r2SCAN+rVV10 gives HMnCl3 (P-1) (remark: not the ground state) a cell volume per atom of 20.5 Å³/atom.
MEAM (force field) gives orthorhombic Fe8Co6MnNi (Fmmm, orthorhombic) a cell volume per atom of 11.7 Å³/atom.
MACE-MPA-0 (machine-learned potential) gives cubic MgSc2Ir (Fm-3m, cubic) a cell volume per atom of 18.6 Å³/atom.
DFT (r2SCAN) predicts that monoclinic Sc3SiSe (P2_1/m, monoclinic) has a cell volume per atom of 22.0 Å³/atom.
DFT (r2SCAN) gives monoclinic BaN3Br (P2_1/m, monoclinic) a cell volume per atom of 20.7 Å³/atom.
r2SCAN+D3(BJ) gives tetragonal YVGe (P4/nmm, tetragonal) a cell volume per atom of 19.1 Å³/atom.
MACE-MPA-0 (machine-learned potential) gives monoclinic ordered Si0.5Ge1.5C3 (Cm, monoclinic) a cell volume per atom of 10.8 Å³/atom.
r2SCAN+D3(BJ)-ATM gives Ca3Ir2B (C2/c) a cell volume per atom of 21.6 Å³/atom.
DFT (PBEsol) predicts that orthorhombic Cu2HgSiS2Te2 (Fmm2, orthorhombic) has a cell volume per atom of 23.0 Å³/atom.
hybrid DFT (HSE06) gives tetragonal HgMoNiIr (I4/mmm, tetragonal) a cell volume per atom of 14.9 Å³/atom.
DFT (PBEsol) gives tetragonal Hf5ScRu4Ga2 (I4/mmm, tetragonal) a cell volume per atom of 16.9 Å³/atom.
DFT (PBEsol) predicts that orthorhombic CdHg2S3 (Cmc2_1, orthorhombic) has a cell volume per atom of 25.1 Å³/atom.
hybrid DFT (HSE06) predicts that CsAlH2 (Cmcm) has a cell volume per atom of 24.0 Å³/atom.
hybrid DFT (HSE06) predicts that orthorhombic KRbAsOF5 (Imm2, orthorhombic) has a cell volume per atom of 17.2 Å³/atom.
DFT (PBEsol) gives cubic TiAgCuAl (F-43m, cubic) a cell volume per atom of 14.7 Å³/atom.
DFT (PBEsol) gives rhombohedral PdPt3Te5Se3 (R3, rhombohedral) a cell volume per atom of 22.0 Å³/atom.